First-principles data

At the r2SCAN level, K2Zr(PO4)2 in P-3 shows an energy separation between the two highest valence bands of 0.00 eV.

At the r2SCAN level, GaAu6Y in C2/m, No. 12 shows a rigidity modulus of 19.8 GPa, a modulus of elasticity in tension of 56.2 GPa, a Poisson's ratio ν of 0.42, a volumetric mass density of 15.1 g/cm3, an inverse volume compressibility of 116 GPa and a universal anisotropic index of 2.4.

At the r2SCAN level, InPt3Sb2 in Cmcm, No. 63 shows a Pt 5d electron count per atom (filled states) of 9.0, a DOS-weighted average of E − E_F over occupied Pt 5d states of -3.85 eV, an In 5s electron count per atom (filled states) of 1.3, a DOS-weighted average of E − E_F over occupied In 5s states of -6.06 eV, an In 5p electron count per atom (filled states) of 2.0 and a DOS-weighted average of E − E_F over occupied In 5p states of -3.87 eV.

According to r2SCAN, YMg3Ag in P21/m has a L* of 85, an a* of 0.00, a CIE 1976 b* coordinate of 0.00 and a C* value in CIELAB color space of 1.

According to r2SCAN, Pt3CrY2Si4 in P-4m2, No. 115 has a Fermi-level density of states g(E_F) in the presence of SOC of 0.30 per eV per atom and a cohesion energy calculated with SO coupling of 5.61 eV per atom.

According to r2SCAN, Zn3PdNi2Zr3 in P-62m, No. 189 has a Re ε_r at 633 nm wavelength of 6.3 and an imaginary part of the relative permittivity at 633 nm of 29.

At the r²SCAN+rVV10 level, AgBaS5 in C2/c, No. 15 shows an Ag 4d electron count per atom (filled states) of 9.8, a DOS-weighted average of E − E_F over occupied Ag 4d states of -4.08 eV, a Ba 5p electron count per atom (filled states) of 6.0, a DOS-weighted average of E − E_F over occupied Ba 5p states of -12.76 eV, a S 3p electron count per atom (filled states) of 4.4 and a DOS-weighted average of E − E_F over occupied S 3p states of -3.50 eV.

At the r²SCAN+rVV10 level, CoY6Br10 in P-1, No. 2 shows an energy separation to the next valence band of the same spin of 0.04 eV.

At the r2SCAN level, PaCu2Sn in P63/mmc shows an enthalpy of formation of -0.2 eV per atom.

According to r²SCAN+rVV10, ordered FeTe0.75Se0.25 in P1, No. 1 has a C11 of 64.3 GPa, a C12 of 10.8 GPa, a C13 of 13.4 GPa, a C22 of 28.0 GPa, a C23 of 10.1 GPa and a C33 of 64.4 GPa.

At the r²SCAN+rVV10 level, NbNa5S4Cl2 in Amm2, No. 38 shows a b-axis hole effective mass of 0.55 m₀, an effective mass of holes in the c direction of 3.4 m₀ and a hole eff. mass (a direction) of 38 m₀.

According to r2SCAN, FeZn4Se5 in Cm, No. 8 has a Bader partial charge averaged over Zn sites of 0.83 e, a Bader partial charge averaged over Fe sites of 0.97 e and a Bader partial charge averaged over Se sites of -0.86 e.

According to r2SCAN, Sr3Ge5 in Cmcm, No. 63 has a Re ε_r at 633 nm wavelength of 9.1 and an imaginary part of the relative permittivity at 633 nm of 12.

According to r²SCAN+U+rVV10, SnCrNa2Br6 in P1, No. 1 has an enthalpy of formation of -1.2 eV per atom.

At the r2SCAN level, Ti2Zr2Y in P4/mbm, No. 127 shows a 400–700 nm absorption cross section per volume of a sphere in water in the small-particle limit of 13 μm²/μm³ and a 700–1350 nm absorption cross section per volume of a sphere in water in the small-particle limit of 4.0 μm²/μm³.

At the r2SCAN level, Pb2NaIO6 in P2_1/c, No. 14 shows a ⟨V_Bader⟩(Na) of 7.7 Å^3, a ⟨V_Bader⟩(Pb) of 21.2 Å^3, a ⟨V_Bader⟩(I) of 8.3 Å^3 and a ⟨V_Bader⟩(O) of 13.8 Å^3.

At the r2SCAN level, MoTiSi4 in C2/m, No. 12 shows a mean ε2 over 800–2500 nm (interband only, no Drude term) of 20.

At the r2SCAN level, Y2ScFe9 in R-3m shows a m(Y) of -0.50 μB and a m(Sc) of -0.61 μB.

At the r2SCAN level, NbZrN in P4/nmm, No. 129 shows a C11 of 318 GPa, a C12 of 146 GPa, a C13 of 140 GPa, a C33 of 394 GPa, a C44 of 102 GPa and a C66 of 127 GPa.

According to r2SCAN, ScTi in Pmmn has a magnetization M of 0.0 μB per atom.

According to r²SCAN+rVV10, C13H12Br2N2OZn in P-1, No. 2 has an enthalpy of formation of -0.1 eV per atom.

At the r2SCAN level, GaCu2Y3 in P-3m1, No. 164 shows an enthalpy of formation of -0.4 eV per atom.

According to r2SCAN, Ir4La8Sr in C2/m, No. 12 has a C46 of 2.1 GPa.

At the r²SCAN+rVV10 level, ZrMnRbSe3 in Cmcm, No. 63 shows a magnetization M of 0.7 μB per atom.